formula & functional & remark & out-of-plane static ε$_r$ of the film \\
\hline
CaZrO$_3$ (010) [Pnma] on top of Al (100) [Fm-3m] & r²SCAN+rVV10 & it rests on a soft mode; this method missed its lab check & 47.2 \\
CaZrO$_3$ (010) [Pnma] on top of Pd (100) [Fm-3m] & r²SCAN+rVV10 & it rests on a soft mode; this method missed its lab check & 47.1 \\
Pnma YScO3(100) on Fm-3m Pt(110) & r²SCAN+rVV10 & this method missed its lab check & 20.2 \\
HfO$_2$ (011) [Pbca] on top of Al (111) [Fm-3m] & r²SCAN+rVV10 & this method missed its lab check & 20.1 \\
C2/c Ta2O5(100) on P63mc MoN(11-20) & r²SCAN+rVV10 & this method missed its lab check & 28.0 \\
LaOF (001) [P4/nmm] on top of NbN (100) [Fm-3m] & r²SCAN+rVV10 & this method missed its lab check & 10.7 \\
SiO$_2$ (001) [P4$_1$2$_1$2] on top of ZrN (100) [Fm-3m] & r²SCAN+rVV10 & this method missed its lab check & 3.87 \\
ScAlN$_2$ (110) [Pmc2$_1$] on top of Cu (110) [Fm-3m] & r²SCAN+rVV10 & this method missed its lab check & 10.3 \\
Pnma SrZrO3(010) on Fm-3m Pt(100) & r²SCAN+rVV10 & it rests on a soft mode; this method missed its lab check & 34.5 \\
MgO (100) [Fm-3m] on top of Ta (100) [Im-3m] & r²SCAN+rVV10 & this method missed its lab check & 9.81 \\
SiO$_2$ (01-11) [P3$_2$21] on top of Ti (10-10) [P6$_3$/mmc] & r²SCAN+rVV10 & this method missed its lab check & 4.67 \\
LaOCl (001) [P4/nmm] on top of Rh (100) [Fm-3m] & r²SCAN+rVV10 & this method missed its lab check & 10.5 \\
amorphous SiO2 on Ge(001), slab 2 of 3 & r²SCAN+rVV10 & not checked against measurements & 3.78 \\
Aea2 Si2CN4(100) on Fm-3m Pt(111) & r²SCAN+rVV10 & this method missed its lab check & 5.12 \\
AlN (10-10) [P6$_3$mc] on top of RuAl (100) [Pm-3m] & r²SCAN+rVV10 & this method missed its lab check & 7.89 \\
Pnma LaYO3(100) on Fm-3m Ni(110) & r²SCAN+rVV10 & this method missed its lab check & 27.1 \\
SrZrO$_3$ (010) [Pnma] on top of Fe (100) [Im-3m] & r²SCAN+rVV10 & it rests on a soft mode; this method missed its lab check & 34.4 \\
HfO$_2$ (001) [Pbca] on top of NiSi (001) [Pnma] & r²SCAN+rVV10 & this method missed its lab check & 19.1 \\
SrZrO$_3$ (010) [Pnma] on top of Ir (100) [Fm-3m] & r²SCAN+rVV10 & it rests on a soft mode; this method missed its lab check & 34.5 \\
LaYO$_3$ (100) [Pnma] on top of Au (110) [Fm-3m] & r²SCAN+rVV10 & this method missed its lab check & 27.2 \\
La$_2$O$_3$ (110) [Ia-3] on top of W (110) [Im-3m] & r²SCAN+rVV10 & carriers leaked into the film; this method missed its lab check & 16.9 \\
P63/mmc BN(0001) on monolayer SnS2 & r²SCAN+rVV10 & this method missed its lab check & 3.25 \\
Pnma LaYO3(100) on Fm-3m VN(100) & r²SCAN+rVV10 & this method missed its lab check & 27.3 \\
AlF$_3$ (01-12) [R-3c] on top of TiC (100) [Fm-3m] & r²SCAN+rVV10 & this method missed its lab check & 4.86 \\